Task: estimate the r2SCAN+rVV10 on rescaled rev-vdW-DF2 geometries result for subsurface interstitial P under the Al-terminated γ-TiAl(110) surface (indices of the four-atom cell, 1.5 P atoms/nm², most stable site 2.15 to 5 Å deep) (remark: the same calculation in rev-vdW-DF2 missed its lab check on pure metals; the slab may have a lower magnetic state; metastable, as a structure with a displaced host atom lies over 1 eV lower).
Answer: phosphorus absorption energy (gas reference: PH3 minus 3/2 H2, negative for exothermic uptake) 1.12 eV and energy relative to the adsorbed state P* 2.57 eV

Q: What does RPBE on rescaled rev-vdW-DF2 geometries give for subsurface interstitial O under the Rh(110) surface (1.6 O atoms/nm², most stable site up to 2.15 Å deep) (remark: the same calculation in rev-vdW-DF2 missed its lab check on pure metals)?
A: The absorption energy (O referenced to gas-phase H2O − H2, negative = exothermic) is 3.61 eV and the energy relative to the adsorbed state O* is 3.18 eV.

Q: What does BEEF-vdW on rescaled rev-vdW-DF2 geometries give for subsurface interstitial F under the Si-terminated tetragonal MoSi2(112) surface (1.2 F atoms/nm², most stable site 2.15 to 4.3 Å deep) (remark: the same calculation in rev-vdW-DF2 missed its lab check on pure metals)?
A: The absorption energy E_abs of F referenced to HF(g) − 1/2 H2(g) (negative when exothermic) is 4.51 eV and the energy relative to the adsorbed state F* is 6.26 eV.

Task: estimate the BEEF-vdW on rescaled rev-vdW-DF2 geometries result for subsurface interstitial C under the Si-terminated NiSi2(111) surface (2.0 C atoms/nm², most stable site up to 2.58 Å deep) (remark: the same calculation in rev-vdW-DF2 missed its lab check on pure metals).
Answer: absorption energy (C referenced to gas-phase CH4 − 2 H2, negative = exothermic) 3.85 eV and energy relative to the adsorbed state C* 0.52 eV

Task: estimate the BEEF-vdW on rescaled rev-vdW-DF2 geometries result for atomic nitrogen incorporated interstitially just below the (111)-oriented Ir surface (energetically most favourable site 2.15–4.3 Å into the slab, at 1.7 N atoms per square nanometre) (remark: the same calculation in rev-vdW-DF2 missed its lab check on pure metals).
Answer: nitrogen absorption energy (gas reference: NH3 minus 3/2 H2, negative for exothermic uptake) 3.75 eV and energy relative to the adsorbed state N* 3.02 eV

Q: What does rev-vdW-DF2 give for subsurface F interstitial at the Si-terminated TaSi2(10-12) surface (energetically most favourable site 2.15–4.3 Å into the slab, at 1.0 F atoms per square nanometre) (remark: this method missed its lab check on pure metals; a host atom moved far off its site)?
A: The absorption energy E_abs of F referenced to HF(g) − 1/2 H2(g) (negative when exothermic) is 2.44 eV and the energy relative to the adsorbed state F* is 3.64 eV.

Task: estimate the rev-vdW-DF2 result for subsurface interstitial N under the Al/Ir-terminated IrAl(110) surface (2.0 N atoms/nm², most stable site up to 2.15 Å deep) (remark: this method missed its lab check on pure metals).
Answer: nitrogen absorption energy (gas reference: NH3 minus 3/2 H2, negative for exothermic uptake) 3.04 eV and energy relative to the adsorbed state N* 1.96 eV

Task: estimate the rev-vdW-DF2 result for subsurface interstitial O under the Ru/Si-terminated CsCl-type RuSi(110) surface (energetically most favourable site 2.15–4.3 Å into the slab, at 1.4 O atoms per square nanometre) (remark: this method missed its lab check on pure metals).
Answer: absorption energy (O referenced to gas-phase H2O − H2, negative = exothermic) 3.29 eV and energy relative to the adsorbed state O* 3.53 eV